Simulation summary

BaIr3Ga2 [P6/mmm], (11-21) surface by DFT-r2SCAN -> work function 3.8 eV
Pr3SiS2 [Immm, orthorhombic], (010) slab by r2SCAN+rVV10 -> work function 2.9 eV
Cu3Ga [Pmmn, orthorhombic], (001) slab by DFT-r2SCAN -> work function 4.6 eV
Sc6SbSe5 [C2/m, monoclinic], (131) slab by DFT-r2SCAN -> work function 3.0 eV
W5Mo4 [I4/mmm, tetragonal], (211) slab by DFT-r2SCAN -> work function 4.3 eV
YSn2 [Cmcm, orthorhombic], (111) slab by DFT-PBEsol -> work function 4.0 eV
Zr4TaAl3 [I4/mcm, tetragonal], (112) slab by DFT-PBEsol -> work function 4.0 eV
Ni2Pd [Immm], (101) surface by DFT-r2SCAN -> work function 4.8 eV
Pr3Cu4Sn4 [Immm, orthorhombic], (114) slab by DFT-r2SCAN -> work function 3.8 eV
L12 NiPt3, (211) slab by DFT-r2SCAN -> work function 5.2 eV
alpha-ThSi2-type LaGe2 [I4_1/amd, tetragonal], (105) slab by DFT-r2SCAN -> work function 3.6 eV
CaCu [Cmcm], (010) surface by DFT-r2SCAN -> work function 2.5 eV